Simulation summary

r2SCAN+U gives Pb₃Cu₃(PO₄)₄ in C2/c a net magnetic moment of 0.0 μB/atom.

r2SCAN+U gives CsBaUCl₆ in P3̄1c a net magnetic moment of 0.3 μB/atom.

DFT-r2SCAN gives ZrV4Mo in F-43m a net magnetic moment of 0.0 μB/atom.

r2SCAN+U predicts that MnNbF₆ in P1̄ has a net magnetic moment of 0.0 μB/atom.

DFT-r2SCAN gives Rb₂Co₂NpS₄ in C2/m a net magnetic moment of 0.1 μB/atom.

DFT-r2SCAN predicts that Cu2MgMnS4 in I-42m has a net magnetic moment of 0.4 μB/atom.

r2SCAN+rVV10 gives UI₃Cl in C2/m a net magnetic moment of 0.4 μB/atom.

r2SCAN+U gives Y2MgVO6 in P21/c a net magnetic moment of 0.0 μB/atom.